## S₈Ta₃W [Cm]
r2SCAN+rVV10 results
remark: the magnetic order is undecided
magnetisation μ0M: 0.00 T
magnitude of the spin polarization at the Fermi level: 0.00 %
E(lowest non-FM order) − E(FM): 0.0 meV per magnetic atom

## AgCl₆Cs₂Lu [Fm3̄m]
r2SCAN+rVV10 results
cell volume per atom: 29.2 Å³/atom

## BaCd2As2 [I4/mmm]
r2SCAN+rVV10 results
crystallographic density Dx: 6.52 g/cm^3
energy relative to competing phases: 55 meV atom⁻¹
atomisation energy per atom: 2.95 eV atom⁻¹

## gamma′-vanadium pentoxide
r2SCAN+U results
crystallographic density Dx: 3.13 g/cm^3
energy relative to competing phases: 19 meV atom⁻¹
experimental value: V2O5 (orthorhombic, Pmmn): density = 3.36 g/cm³

## B₁₂Ba₂LiNaSe₂ [C2/m]
r2SCAN results
crystallographic density Dx: 3.96 g/cm^3
energy relative to competing phases: 34 meV atom⁻¹
atomisation energy per atom: 5.44 eV atom⁻¹

## ZnInAl4As5Te [Pmn21]
r2SCAN results
net magnetization: 0.00 μB/atom

## Al₄C₆Nb₁₂PSi [P6̄]
r2SCAN results
G: 113 GPa
Young's modulus of elasticity: 285 GPa

## (201)-oriented Mo₄Ta₃W₅ surface [C2/m]
PBEsol results
specific surface energy: 3.56 J/m2

## Li2HfZrCo2Si2 [P-4m2], (001) surface, no spin
r2SCAN results
remark: may be polar
specific surface energy: 2.00 J/m2

## AsOs₃Ti₂ [P3̄m1]
r2SCAN results
bulk modulus B0: 248 GPa

## Bi₃₀PbS₈Se₄₀Tc [P1]
r2SCAN+rVV10 results
remark: the magnetic order is undecided
maximum on-site magnetic moment: 2.00 μB
magnetisation μ0M: 0.01 T
E(lowest non-FM order) − E(FM): -1 meV per magnetic atom

## Cs4MgS3 [P-1], (100) surface
band alignment in G0W0 (on r2SCAN's bands) results
remark: about 1.6 eV less on a face of like energy
G0W0 ionization potential: 4.78 eV
electron affinity χ at the G_0W_0 level: 0.47 eV